{"compound": "solid Fe(C6H5O)(C5H5) (C6H5O has SMILES [O-]C=C1C=CC=C1)", "system": "molecular crystal, space group P212121, 4 formula units per primitive cell", "method": "PBE0-D4//rev-vdW-DF2", "remark": "the same calculation in rev-vdW-DF2 missed its lab check on differences between like compounds; melting and decomposition are ignored; this method overstates metal-organics' vapor pressures, on average over tenfold", "log10 of the vapor pressure in Pa (25 °C)": 1.3, "log10 of the vapor pressure in Pa (75 °C)": 3.4, "log10 of the vapor pressure in Pa (125 °C)": 4.9, "sublimation temperature at a vapor pressure of 1 Torr [K]": 316}
{"compound": "hafnium", "space_group": "No. 194", "system": "Fe replacing Hf at the I2 fault, (0001) plane,", "method": "PBEsol on r²SCAN geometries", "remark": "not checked against measurements", "segregation energy (on the site nearest the fault plane, negative if bound) [eV]": -0.152}